RPBE gives B diffusion in bulk Ru (remark: the same calculation in r2SCAN missed its lab check) a relative stability of substitutional B (energy above the lowest-energy B state there) of 1.10 eV and an energy of the B interstitial relative to the lowest-energy B configuration there of 0.00 eV.
RPBE gives B diffusion along the Σ7 (321)[-111] symmetric tilt grain boundary in bcc W (remark: the same calculation in r2SCAN missed its lab check) a relative stability of substitutional B (energy above the lowest-energy B state there) of 1.80 eV and an energy of the B interstitial relative to the lowest-energy B configuration there of 0.00 eV.